Calculated properties

Task: estimate the DFT-r2SCAN result for AlFe3Y2 (R-3m).
Answer: volume 18 Å³ per atom